First-principles data

## orthorhombic Mo1 N2 Ti1 Zr2 (space group Amm2, #38)
mBEEF results
E_f: -1.09 eV per atom

## rhombohedral N1 Pb1 S3 (space group R-3, #148)
HSE06 results
calculated energy gap: 0.00 eV

## wurtzite ZnS, under biaxial strain of +3% in the (11-20) plane
PBEsol results
a: 3.846 Å
unit cell dimension c: 6.392 Å
D_calc: 4.061 g/cc
mean nearest-neighbour distance: 2.338 Å
shortest Zn–X distance (X in the first shell): 2.338 Å
distance from Zn to its farthest first-shell neighbor: 2.366 Å
observed: unstrained ZnS (hexagonal, P63mc): a = 3.823, c = 6.261 Å (299 K); unstrained ZnS (wurtzite 2H, P63mc): density 4.09 g/cm³ (X-ray density)

## cubic Ir6 Ti1 Zr1 (space group Fm-3m, #225), +1.6% [001] uniaxial strain
LDA results
mean atomic volume: 14.5 Å3/atom

## PbV2O6 (space group P-31m)
CHGNet 0.3.0 (machine-learned potential) results
Hill-averaged shear modulus GH: 18.83 GPa
Young's modulus E in the Hill approximation: 53.39 GPa
single-crystal elastic constant C11: 176.4 GPa
single-crystal elastic constant C12: 125.7 GPa
single-crystal elastic constant C13: 85.76 GPa
single-crystal elastic constant C33: 103.7 GPa

## tetragonal Ag4 Ni1 Sc5 (space group P4/mmm, #123)
HSE06 results
wavenumber of the lowest-lying optical phonon at the Brillouin zone centre (negative if imaginary): 46.60 1/cm

## CaLaCd (space group I4mm)
vdW-DF-cx results
bulk modulus: 36 GPa

## monoclinic Ba1 I4 V1 (space group P2/m, #10), uud state
rMS-RPBEl results
largest atomic spin magnetic moment: 2.669 μB
E − E(FM start): -0.430 meV per V atom

## monoclinic Mg1 O2 Sn1 (space group P2_1/m, #11)
r2SCAN results
mean atomic volume: 16.0 Å3/atom

## Be2Mg3SSe4 (space group I-4m2)
PET-MAD-S 1.6 (machine-learned potential) results
E_f: -1.23 eV per atom

## tetragonal Cd4 Pb1 Se5 (space group I4/mmm, #139)
PBEsol results
DOS within ~0.2 eV of EF: 0.138 states/eV per atom

## tetragonal Al4 As4 Ga1 Sb1 (space group I-4m2, #119)
SCAN results
E_f: -0.45 eV per atom